Compound, Case, Functional, Remark, Result
a-SiO₂ with 4.1 F atoms/nm², "etch step (*O)2SiF2 + CF3(g) → (*O)SiF2• + *OCF3 (CF3• breaking the Si-O back bond, from the O side), initial bond lengths of one Si at the site: Si–F 1.56, 1.58 Å and Si–O 1.60, 1.61 Å, 1.61 Å bond cleaved, 1.45 nm² cell", RPBE//r2SCAN+rVV10, "r2SCAN+rVV10 missed its lab check on barriers; a lower path may exist; one patch of a glass that a learned potential made; one site of one small amorphous model; semilocal DFT tends to lower or remove radicals' barriers; the surface is metastable, as it has a lower form", reaction barrier measured from the adsorbed initial state 2.16 eV; saddle-point energy relative to the separated-reactant asymptote 2.54 eV; reverse barrier 0.25 eV; largest energy rise from any state to a later one on the reaction profile (overall barrier) 2.54 eV
"a-Si₃N₄ (NH₂ areal density = 4.3 nm⁻², NH areal density = 4.3 nm⁻²)", "etch step (*N)3Si(NH2) + HF(g) + NH3(g) → (*N)3SiF + NH3(g) + NH3(g) (HF replacing NH2, with NH3 as the proton's relay), four-coordinate Si site, Si-N = 1.73/1.73/1.79/1.79 Å in the initial state, 1.73 Å bond dissociates, 1.16 nm² periodic cell", rev-vdW-DF2//r2SCAN+rVV10, "r2SCAN+rVV10 missed its lab check on barriers; a proton is already shared or passed in the adsorbed state; its edge-sharing tetrahedra may be unusually reactive; one patch of a glass that a learned potential made; one site of one small amorphous model; the surface is metastable, as it has a lower form", reaction barrier measured from the adsorbed initial state 1.06 eV; overall activation barrier including desorption (largest uphill energy difference from any state to a later one) 1.06 eV
"surface-fluorinated wurtzite ZnO(101̄0), θ(F) = 11.9 nm⁻²", "ligand transfer F* + ZrCl4 → Cl* + ZrFCl3, which hands Cl to a top Zn atom (originally bonded to 4 F and 1 O), surface unit cell of 1.34 nm²", RPBE//r2SCAN+rVV10, "r2SCAN+rVV10 missed its lab check on barriers; a higher saddle may lie on the way; other bonds change too; the surface is metastable, as it has a lower form", reaction barrier with respect to the adsorbed reactant 0.21 eV
H-terminated Ge(111) (one H per surface Ge atom), "etch step (*Ge)3Ge(OH) + H2O(g) + NH3(g) → (*Ge)2Ge(OH)2 + *GeH + NH3(g) (H2O breaking the Ge-Ge back bond, with NH3 as the proton's relay), 1.25 nm² supercell", HSE06-D3(BJ)//r2SCAN+rVV10 with a ωB97M-V cluster correction, r2SCAN+rVV10 missed its lab check on barriers, reaction barrier measured from the adsorbed initial state 2.71 eV; saddle-point energy relative to the separated-reactant asymptote 1.89 eV; reverse barrier height measured from the adsorbed product state 1.35 eV
GeS₂ glass, "reaction S-S + NH3 → S-NH2 + H-S of one molecule with one S-S bond, at the bond site of the lowest-energy saddle point identified", PBE0-D3(BJ) on r2SCAN+rVV10 geometries, "barely checked against measurements; a learned potential made the glass; probably about 0.2 eV too low, to judge by coupled cluster on molecules; includes the molecule's move from another atom, where it may react more easily", barrier height from the molecule's lowest-energy configuration adjacent to the bond 2.09 eV
Si(100)(2×1) with two H atoms per dimer (one on each Si), "etch step (*Si)2(*SiH)Si• + CH3Cl(g) → (*Si)2(*SiH)SiCl + CH3(g) (the dangling bond taking Cl from CH3Cl), 1.18 nm² supercell", r2SCAN+rVV10, this method missed its lab check on barriers; semilocal DFT tends to lower or remove radicals' barriers, reaction barrier measured from the adsorbed initial state 0.29 eV; saddle-point energy relative to the separated-reactant asymptote 0.05 eV; reverse barrier height measured from the adsorbed product state 0.72 eV; overall activation barrier including desorption (largest uphill energy difference from any state to a later one) 0.29 eV
otherwise clean silicon (001)-2×1 surface with one carbon atom just beneath the site, "reaction BH2* → BH* + H* (decomposition of an adsorbed fragment; the group's H moves to a surface Si atom that is three or more bonds from its site, and its B atom bonds to a surface Si atom that is two bonds from its site) at the two atoms of one dimer (Si-BH2 and Si-H), surface cell area 2.36 nm²", HSE06-D3(BJ)//r2SCAN+rVV10, "r2SCAN+rVV10 missed its lab check on barriers; may be too high, as neighbouring dimers tilt alike at a saddle; the surface rearranged as it relaxed", activation barrier 0.93 eV
bare amorphous HfO2, "etch step SOCl2(g) → Cl (on 1 Hf) + SOCl (on 1 Hf and 1 O), with the surface's O-Hf formed, and Hf-O parted (SOCl2 breaking its S-Cl bond), 1.19 nm² cell", ωB97M-V//r2SCAN+rVV10, not checked against measurements; one patch of a glass that a learned potential made, reaction barrier with respect to the adsorbed reactant 0.45 eV; saddle-point energy relative to the separated reactants -0.99 eV; reverse barrier 2.16 eV
"OH- and H-covered GaAs(110), each outermost Ga bearing one OH and each outermost As one H", "reaction O-H* + Si2Cl6 → O-Si(SiCl3)Cl2* + HCl (first ligand exchange; SiCl3 = trichlorosilyl), surface cell area 1.35 nm²", rev-vdW-DF2//r2SCAN+rVV10, r2SCAN+rVV10 missed its lab check on barriers; a lower path may exist, "activation energy with respect to the adsorbed reactant 0.10 eV; ΔETS with reactants at infinite separation as reference -0.38 eV; activation energy of the reverse reaction starting from the adsorbed products 0.62 eV; overall barrier height, largest energy difference between any state and a later, higher one, counting desorption 0.21 eV"
H/Si₀.₅Ge₀.₅(100)-(2×1) at a coverage of one H on each dimer atom, "etch step (*Ge)2(*SiH)Ge• + HBr(g) → (*Ge)2(*SiH)GeBr + H(g) (the dangling bond taking Br from HBr), 1.22 nm² supercell", rev-vdW-DF2//r2SCAN+rVV10, r2SCAN+rVV10 missed its lab check on barriers; a lower path may exist; no saddle was found; one random arrangement of the alloy; semilocal DFT tends to lower or remove radicals' barriers, reaction barrier measured from the adsorbed initial state 1.01 eV
"InP (111)A (clean, 2x2 reconstruction)", "reaction AsH3(g) → AsH2* + H* (dissociative adsorption; AsH2 goes to the In atom and H to the P atom) at two bonded surface atoms (bare In and bare P), surface cell area 1.80 nm²", HSE06-D3(BJ)//r2SCAN+rVV10, r2SCAN+rVV10 missed its lab check on barriers, activation energy with respect to the adsorbed reactant 0.88 eV; ΔETS with reactants at infinite separation as reference 0.38 eV; reverse barrier 1.38 eV
hydroxylated bixbyite In₂O₃(111) with 3.4 bridging OH/nm², "reaction O-H* + O-In(NMe2)2* → (O)2In(NMe2)* + HNMe2 (later ligand exchange; following O-H* + In(NMe2)3 → O-In(NMe2)2* + HNMe2; the grafted In is bonded to two O of the surface), surface cell area 1.78 nm²", RPBE//r2SCAN+rVV10, r2SCAN+rVV10 missed its lab check on barriers, activation barrier 0.06 eV; activation energy of the reverse reaction starting from the adsorbed products 0.14 eV
bare hexagonal La2O3(0001), "etch step *OH + *OH → *O + H2O(g) (H2O forming from OH and a neighbouring OH; once the site has reacted with 2 HF), 1.20 nm² cell", rev-vdW-DF2//r2SCAN+rVV10, not checked against measurements; a higher saddle may lie on the way; other bonds change too; the initial surface may have a lower form; the saddle covers only a later part of the step, energy barrier 0.72 eV; overall activation barrier including desorption (largest uphill energy difference from any state to a later one) 1.15 eV
bare In0.5Ga0.5As(110), "etch step CH2F2(g) → CH2F (on 1 As) + F (on 1 Ga) (CH2F2 breaking its C-F bond), 1.46 nm² cell", RPBE//r2SCAN+rVV10, not checked against measurements; the alloy is an ordered stand-in, reaction barrier measured from the adsorbed initial state 1.07 eV; saddle-point energy relative to the separated-reactant asymptote 1.14 eV; reverse barrier 1.56 eV; largest energy rise from any state to a later one on the reaction profile (overall barrier) 1.14 eV
Ge(001)-(2×1) with all other surface sites capped by H, "reaction SiH3Cl(g) → SiH2Cl* + H* (dissociative adsorption; SiH2Cl goes to the Ge atom and H to the Sn atom) at the two atoms of one dimer (bare Ge and bare Sn), surface cell area 2.56 nm²", r2SCAN+rVV10, this method missed its lab check on barriers, "activation energy with respect to the adsorbed reactant 0.81 eV; ΔETS with reactants at infinite separation as reference 0.36 eV; reverse barrier 1.74 eV; maximum uphill energy along the reaction pathway, from any state to any later one 0.81 eV"
"hydroxylated α-Al₂O₃(0001), with 15.3 bridging OH per nm²", "reaction O-H* + In(acac)3 → O-In(acac)2* + Hacac (first ligand exchange), 1.37 nm² surface cell", RPBE//r2SCAN+rVV10, r2SCAN+rVV10 missed its lab check on barriers; a higher saddle may lie on the way; crowded by its periodic images, "ΔE‡ relative to the adsorbed reactants 1.48 eV; saddle-point energy relative to the reactant asymptote 2.67 eV; Ea,rev (from adsorbed products) 0.49 eV"
hydroxylated rutile SnO₂(110) with terminal OH at 4.7 nm⁻² and bridging OH at 4.7 nm⁻², "reaction OH* + H2O2 → OOH* + H2O (surface group's replacement), surface cell area 1.29 nm²", RPBE//r2SCAN+rVV10, not checked against measurements; a lower path may exist; sensitive to the slab's thickness, activation energy with respect to the adsorbed reactant 1.30 eV; ΔETS with reactants at infinite separation as reference 1.17 eV; activation energy of the reverse reaction starting from the adsorbed products 1.14 eV
CaF₂ (111), "ligand transfer F* + SiHCl(CH3)2 → Cl* + SiHF(CH3)2, which hands Cl to a top Ca atom (originally bonded to 7 F), surface unit cell of 1.52 nm²", ωB97M-V//r2SCAN+rVV10, r2SCAN+rVV10 missed its lab check on barriers; a barrierless path may exist; a lower path may exist, "reaction barrier with respect to the adsorbed reactant 0.61 eV; saddle-point energy relative to the separated reactants 0.20 eV; Ea,rev (from the adsorbed products) 1.23 eV; maximum energy climb along the path through desorption, from any state to a later one 0.61 eV"
"a-C:H (36 at.% H, C₉₆H₅₄)", "reaction C-C + HBr → C-Br + H-C of one molecule with one C-C bond, at the bond site of the lowest-energy saddle point identified", PBE0-D3(BJ) on r2SCAN+rVV10 geometries, "barely checked against measurements; the glass is a bond-switching model; probably about 0.2 eV too low, to judge by coupled cluster on molecules; the molecule may have easier ways to react", barrier height from the molecule's lowest-energy configuration adjacent to the bond 0.87 eV
LaAlO₃ glass, "reaction Al-O + H2 → Al-H + H-O of one molecule with one Al-O bond, at one typical 1.76 Å bond of the attacked AlO4 unit, leaving O shared by 2 Al and 1 La, its other bonds at 113° and 125° to this one", PBE0-D3(BJ) on r2SCAN+rVV10 geometries, "barely checked against measurements; a learned potential made the glass; other bonds change too; probably about 0.2 eV too low, to judge by coupled cluster on molecules; the search is unsure in glasses with a metal; includes the molecule's move from another atom, where it may react more easily; the attacked bond doesn't fully break", barrier height from the molecule's lowest-energy configuration adjacent to the bond 1.14 eV
MgCl2(10-14), "ligand transfer Cl* + Hdmae → dmae* + HCl (dmae = 2-dimethylaminoethoxide), which hands dmae to a top Mg atom (originally bonded to 5 Cl), 1.56 nm² cell", HSE06-D3(BJ)//r2SCAN+rVV10, r2SCAN+rVV10 missed its lab check on barriers; a lower path may exist, "reaction barrier with respect to the adsorbed reactant 1.34 eV; saddle-point energy relative to the separated reactants -0.11 eV; Ea,rev (from the adsorbed products) 0.54 eV"
otherwise clean GaP(110), "reaction PHC(CH3)3* → PH* + H* + CH2C(CH3)2(g) (β-hydride elimination; the group's β H atom goes to a surface P atom that is bonded to its site) at two bonded surface atoms (Ga-PHC(CH3)3 and P-H), 1.25 nm² cell", HSE06-D3(BJ)//r2SCAN+rVV10, not checked against measurements, activation barrier 2.77 eV; activation energy of the reverse reaction starting from the adsorbed products 1.56 eV
2×2 Al-adatom reconstruction of clean AlN(0001), "reaction NH2N(CH3)2(g) → NH2* + N(CH3)2* (dissociative adsorption; NH2 goes to the Al rest atom and N(CH3)2 to the Al adatom) at an adatom and the nearest rest atom (bare Al and bare Al), 1.00 nm² surface cell", r2SCAN+rVV10, this method missed its lab check on barriers, ΔE‡ relative to the adsorbed reactants 0.43 eV; saddle-point energy relative to the reactant asymptote -1.39 eV; reverse barrier 3.30 eV
amorphous GaF3, "ligand transfer F* + Sn(acac)2 → acac* + SnF(acac), which hands acac to a top Ga atom (originally bonded to 5 F), 1.39 nm² cell", ωB97M-V//r2SCAN+rVV10, r2SCAN+rVV10 missed its lab check on barriers; a lower path may exist; one site of one small amorphous model, "reaction barrier with respect to the adsorbed reactant 0.62 eV; saddle-point energy relative to the separated reactants -1.07 eV; Ea,rev (from the adsorbed products) 1.15 eV"